| compound | symmetry | system | method | remark | result |
|---|---|---|---|---|---|
| (111) face of bare nickel | - | ordered monolayer of the carboxylic acid C13H26O2 (R-COOH → RCOO* + ½ H2, R = dodecyl), Γ = 3.85 molecules nm⁻², 1/cell | rev-vdW-DF2 | this kind of calculation missed its lab check; such changes were mostly too negative | WF shift vs. uncoated substrate -1.33 eV |
| monoclinic IGZO (InGaZnO4) | P2/m | F_i–Li_Zn center, Ga and Zn ordered in rows, charge -1, spin 1/2, about C1 symmetry, nucleus: F with 1 Li at 1.80 Å, 1 Ga at 1.87 Å and 1 Zn at 2.13 Å, part of the defect, 2.19 Å from the atom with the most spin | PBEsol on HSE06 geometries | in a test radical the isotropic part was over 25% off the all-electron value | Fermi contact hyperfine constant for ¹⁹F 49.6 MHz; anisotropic ¹⁹F hyperfine constant b (A∥ = a + 2b) 166 MHz |
| interstitially incorporated Pt in amorphous InGaZnO4 | - | EF at midgap | DD-PBE0 on r2SCAN geometries | not checked against measurements; a learned potential made the glass | ground-state charge state 2 e |
| loss of one Cl atom from adsorbed RhCl(PF3)2 to the Rh(211) surface, leaving Rh(PF3)2* and Cl*, at a CH3 precoverage of 7.9 per nm² | - | periodic surface cell of 1.78 square nanometres | harmonic transition-state theory on r2SCAN+rVV10//rev-vdW-DF2 | the same calculation in rev-vdW-DF2 missed its lab check on clean surfaces' barriers; the layer rearranges into a higher form than its reference, and a lower one may exist; a pose with a barely broken bond is lower; an adsorbed state may be short-lived; the barrier may be too high, as the path starts above the reactants' lowest state; the saddle has no imaginary mode on a rigid slab; the search may have missed a lower arrangement of the layer; the slab's lower magnetic state isn't used; may be too fast, as any rise to the separated fragments isn't counted | base-10 logarithm of the forward reaction rate constant in s⁻¹ at 200 °C 5.5; base-10 logarithm of the forward reaction rate constant in s⁻¹ at 300 °C 6.7; base-10 logarithm of the forward reaction rate constant in s⁻¹ at 400 °C 7.6 |
| an extra Ar atom in amorphous TaN | - | in one cell, at the highest saddle of the easiest endless path, with nearby atoms Ta 2.41, Ta 2.43, N 2.45, Ta 2.47, N 2.48, N 2.56, Ta 2.57, N 2.60 Å away | DFT (r2SCAN) | a learned potential made the glass; no mode is imaginary here, as the unstable one also moves the host | vibrational frequency ν_min of Ar (lowest of 3 modes, fixed host) 46 1/cm; rigid-host ν_vib(Ar) for the middle of the three modes 329 1/cm; Ar vibrational frequency (frozen host, highest of three modes) 387 1/cm |
| amorphous SiO2 with an orthorhombic Hf0.5Zr0.5O2(100) overlayer | - | O atom (bonded to 2 Hf at 2.08 to 2.17 Å and 1 Zr at 2.12 Å; 2.7 Å from the defect's centre; 1.9 Å into the orthorhombic Hf0.5Zr0.5O2 from the interface) at an O vacancy with added 2 F (charge 0; at the interface) in a stack | hybrid DFT (HSE06) | one small model of the interface; the alloy is an ordered stand-in | O IAO charge (ground state) -0.82 e |
| monoclinic zirconia | P2_1/c | point defect Ir_Zr, charge 0, spin 1/2, about C1 symmetry, nucleus: O with 1 Ir at 1.94 Å and 2 Zr at 2.07 to 2.19 Å, 1.94 Å from the atom with the most spin | hybrid DFT (HSE06) | - | smallest-magnitude principal value of the ¹⁷O hyperfine tensor 4.43 MHz; intermediate-magnitude principal value of the ¹⁷O hyperfine tensor 7.97 MHz; ¹⁷O HFC principal value Aii (greatest in magnitude) -39.9 MHz; A_iso^core(¹⁷O) 10.8 MHz |
| ordered Hf0.5Zr0.5O2 | Pc | point defect Mg_Hf, polar orthorhombic phase, Hf and Zr in alternate (001) planes, charge -2, C1 symmetry, atom: the defect's Mg, with 7 O as neighbours | RPBE at r2SCAN's lattice | - | Einstein frequency along the stiffest axis (all other atoms fixed) 321 1/cm |
| rutile germanium dioxide | - | point defect Pt_Ge, most favourable atomic arrangement for each defect charge | DD-r2SCAN | not checked against measurements | minimum principal component of the elastic dipole tensor for q = 0 (positive = expansive) 6.2 eV; intermediate principal elastic dipole component, charge 0 (sign convention: positive = expansive) 8.0 eV; largest principal value of the elastic dipole tensor in charge state 0 (positive for lattice expansion) 14.2 eV |
| gaseous NbH2Cp2I | - | - | ωB97X-D3(BJ) | - | electric dipole magnitude 6.69 D |
| silicon-doped BP (F-43m) with a dopant concentration of 6.7×10²⁰ atoms/cm³ (1.56% of the phosphorus replaced) | - | periodically repeated neutral dopants, lattice constants fixed at the undoped r2SCAN values, no SOC | DFT (r2SCAN) | the same calculation in HSE06 missed its lab check | rigid-band m*_opt of the dopant-free host at matched hole concentration 0.394 m_e; unscreened plasma energy of the undoped host in the rigid-band approximation at the same hole concentration 1.53 eV |
| monoclinic gallium oxide | - | S_O–N_O center, charge +3, on the O site with 3 Ga at 1.84 to 1.94 Å, atom: O with 1 S at 1.66 Å and 2 Ga at 1.93 to 2.26 Å, 1.7 Å from the defect | DFT (r2SCAN) | - | ground-state q_Bader(O) -1.22 e; change in O Bader charge relative to the perfect crystal 0.08 e |
| rock-salt MgO with 1 Ga for Mg and 1 Li for Mg in 16 formula units | - | lowest arrangement found, stress-free, space group I4/mmm, pseudocubic axes a ≤ b ≤ c | r2SCAN+rVV10 | not checked against measurements | lattice parameter a 4.178 angstrom; cell parameter along the b axis 4.178 angstrom; unit cell parameter c 4.182 angstrom; cell volume per formula unit 18.25 Å³ |
| monoclinic hafnium oxide | - | Vac_O–Vac_Hf center, oxygen site having 3 hafnium neighbours, mean distance 2.08 Å, excess of spin-up over spin-down worth 2 μB at charge +2 and 1 μB at charge +1 | DFT (r2SCAN) | one charge would lose its carrier to a band; this method missed its lab check | (+2/+1) level relative to the valence band maximum -0.01 eV; (+2/+1) level's depth below the conduction band minimum 4.59 eV |
| corundum (alumina) | - | Y_Al–C_O center, most favourable atomic arrangement for each defect charge | DFT (r2SCAN) | the supercell may bias an open shell's anisotropy; not checked against measurements | linear strain dependence of the formation energy under in-plane biaxial tension on (001), defect charge -1, Fermi level pinned at the valence band edge -678 meV/%; dE_f/dε for uniaxial stress ∥ [100] (ε > 0 in tension, q = -1, EF = E_VBM, min. over orientations) -253 meV/%; maximum strain derivative of the defect formation energy over orientations, uniaxial tension along [100], charge state -1, Fermi level at the VBM -228 meV/% |
| amorphous In-Ga-Zn-O (In:Ga:Zn = 3:1:1) | - | O atom (bonded to 1 In and 1 Ga at 1.81 to 2.04 Å), melt-quench model no. 8, without defects | LAK on r2SCAN geometries | such values missed their lab check; a learned potential made the glass | ¹⁷O quadrupole coupling C_Q (eQV_zz/h) 4.72 MHz |
| Cu substituting for Co at the coincidence interface of Si-terminated CoSi2(111) with bcc Ta(110) | - | substitutional Co site, distance to interface 1.6 Å, area per solute atom 1.22 nm², surface unit cell ratio 5:8, rotation angle 24.7°, Ta strain 0.5% and -1.5% | DFT (r2SCAN) | not checked against measurements; an idealized interface, with no sites tried inside the Ta | energy change on moving the solute from a substitutional site in bulk CoSi2 to the segregation site 0.27 eV |
| InAl3As4 | P-43m | interstitial Pt, an ordered alloy | hybrid DFT (HSE06) | a lower state may be missing; this method missed its lab check on levels | emission linewidth at 300 K for electron capture by the +1 charge state 0.36 eV |
| decomposition of AlH(CH3)2* to AlH(CH3)* + CH3* on Br-covered Al/Sc-terminated Al3Sc(111) at 8.6 Br/nm² | - | periodic surface cell of 1.16 square nanometres | rev-vdW-DF2 | this method missed its lab check on clean surfaces' barriers; an adsorbed state may be short-lived; no saddle, and the path may rise further | peak energy of the proposed pathway relative to the adsorbed products at infinite separation 1.14 eV |
| amorphous In-Ga-Zn-O (In:Ga:Zn = 1:3:6) | - | O atom (bonded to 2 Ga and 1 Zn; 3.39 Å from the defect) at interstitial H (charge +1; as a hydroxyl; nearest metals Ga at 2.5 Å, Zn at 2.6 Å, In at 3.0 Å, Zn at 3.0 Å and Zn at 3.1 Å) | HSE06 on r2SCAN geometries | such values missed their lab check; a learned potential made the glass | ¹⁷O quadrupole coupling C_Q (eQV_zz/h) 5.57 MHz |
| AlH(CH3)* → AlH* + CH3* on aluminum-terminated D0₂₃-phase ZrAl3(110) | - | - | rev-vdW-DF2 | - | length of the breaking Al-C bond in the transition state 2.62 angstrom; absolute value of the transition-state imaginary frequency, frozen slab 54 1/cm; q_ads(TS), net Bader charge -0.75 e; ZPE(TS) − ZPE(reactant state) -0.03 eV |
| gaseous SBr | - | name: sulfur monobromide | binary-encounter-Bethe (BEB) theory on G0W0 levels//ωB97X-D3(BJ) | not checked against measurements | Maxwellian-averaged ionization rate coefficient at an electron temperature of 2 eV 3e-16 m³/s; Maxwellian-averaged ionization rate coefficient at an electron temperature of 3 eV 2.3e-15 m³/s; Maxwellian-averaged ionization rate coefficient at an electron temperature of 5 eV 1.4e-14 m³/s; Maxwellian-averaged ionization rate coefficient at an electron temperature of 10 eV 6.6e-14 m³/s |
| cubic yttrium oxide | - | Zr_Y–Al_Y center, most favourable atomic arrangement for each defect charge | hybrid DFT (HSE06) | the supercell may bias an open shell's anisotropy; unreliable, as a carrier is only weakly bound; not checked against measurements | minimum principal component of the elastic dipole tensor for q = 0 (positive = expansive) -21.3 eV; intermediate principal elastic dipole component, charge 0 (sign convention: positive = expansive) -10.3 eV; largest principal value of the elastic dipole tensor in charge state 0 (positive for lattice expansion) -5.2 eV |
| loss of one H atom from adsorbed CH3CH2OH to the Ir(111) surface, leaving CH3CHOH* and H*, at a CH2CHCH2 precoverage of 2.9 per nm² | - | periodic surface cell of 1.03 square nanometres | rev-vdW-DF2 | this method missed its lab check on clean surfaces' barriers; it binds differently on the clean surface | change in apparent activation energy relative to the clean surface, both measured from the gas phase 0.39 eV |
| acetylacetone (enol) adsorbed on α-cristobalite SiO2(101) with 4.9 OCH3 per nm² | - | coverage 0.61 per nm², intact | ωB97M-V//r2SCAN+rVV10 | not checked against measurements; distant slab atoms move, so it may depend on the cell's size | adsorption energy E_ads (negative = exothermic) -0.52 eV |
| Sn at the coherent Ir(111)/Ru(0001) interface | - | most favourable solute site, one atom per 0.77 nm² of interface, 1:1 surface-cell matching, twisted by 0°, Ru lattice strained 0.5% and 0.5% | DFT (r2SCAN) | an idealized interface, with no sites tried inside the Ru | shortest Sn-Ir distance from the solute 2.75 angstrom; net atomic charge of the Sn solute (Bader) 1.17 e; V_Voronoi of the Sn solute 15.0 Å³ |
| Ni at the Ru(0001)/Ta-terminated WC-type TaN(0001) coincidence interface | - | 1 solute per 1.01 nm², 16:13 surface unit cell match, twist angle 13.9°, TaN strain 2.2% and 2.2% | DFT (r2SCAN) | not checked against measurements; an idealized interface, with no sites tried inside the TaN; the host has moments that may be an artifact; the conductor would break within itself first | free-surface segregation energy of a substitutional solute in bulk ruthenium, segregated to the TaN fracture surface (negative if bound) -0.79 eV |
| cubic ruthenium aluminide (RuAl) | Pm-3m | Ti diffusion by exchange with a vacancy, initial configuration Ti on Ru site plus V(Ru), ground-state pair has Ti shifted to the Al site | DFT (r2SCAN) | not checked against measurements; an upper bound; activation energies built on it missed their lab check | migration barrier in all three dimensions 2.47 eV; highest transition-state energy among the impurity hops, referenced to the ground-state impurity–vacancy complex 1.99 eV |
| near-surface F migration away from the bulk at stepped Mo(321) | - | initial state: most stable site 2.15–4.3 Å deep, final state: most stable subsurface site down to 2.15 Å, moving atom: the most weakly adsorbed of 6 F per cell (10.8 nm⁻²), others remain adsorbed | BEEF-vdW on rescaled rev-vdW-DF2 geometries | not checked against measurements | energy barrier for the entire pathway, neglecting zero-point vibrational energy 0.27 eV |
| clean (111) surface of copper | - | N atom (in C8H24N4Ta; bonded to 2 C and Ta; one of 4 alike) of the adsorbed product of the step Ta(NMe2)5 → Ta(NMe2)4* + NMe2*, adsorption density 1.14 nm⁻² | PBEsol ΔSCF on r2SCAN+rVV10 geometries | not checked against measurements; the product may have lower forms; the hole is probably overscreened in this small cell | core-level N 1s binding-energy shift (relative to N bonded to 2 C and Ta in gaseous Ta(NMe2)5, a mean over 5 such atoms, after adding the adsorbate-free surface's work function) 0.96 eV |
| cubic gallium phosphide (GaP) | F-43m | substitutional S on the P site at the P-core 30° Shockley partial, Burgers vector 1/6⟨112⟩, line along ⟨110⟩, glide plane (111), core structure: glide set, with its core atoms paired along the line, one defect per 15.4 Å of line | DFT (r2SCAN) | - | shortest bond length of S at the dislocation core in the -1 charge state 2.31 angstrom; Löwdin atomic charge of S at the dislocation core (defect charge state -1) -0.21 e; distance from the dislocation core center to the most stable site, q = -1 0.8 angstrom; ΔV/V (Voronoi) of its most favorable site in the clean core (q = -1) 1.3 % |
| amorphous In-Ga-Zn oxide (In:Ga:Zn = 2:1:3) | - | O atom (neighbours Zn at 1.92 Å (which has 4 O), Ga at 2.07 Å (5 O), Zn at 2.24 Å (5 O), In at 2.30 Å (5 O), In at 2.34 Å (5 O); 2.88 Å from the defect) at an O vacancy (charge +2; the missing O was bonded to 3 In and 1 Zn; nearest metals In at 2.3 Å, In at 2.3 Å, In at 2.4 Å, Zn at 2.8 Å and Zn at 3.3 Å), 1 eV broadening, energy scale calibrated to ZnO's measured peak | r2SCAN with half a core hole | not checked against measurements; a learned potential made the glass | O K-edge absorption cross section at the 1st of 4 peaks 1.06 Mb; absolute height of the 2nd of 4 peaks in the oxygen K-edge absorption spectrum 0.96 Mb; O K-edge XANES intensity at the top of peak 3 of 4 (as a cross section) 0.87 Mb; maximum cross-section of the 4th of 4 peaks in the O K-edge absorption spectrum 0.43 Mb |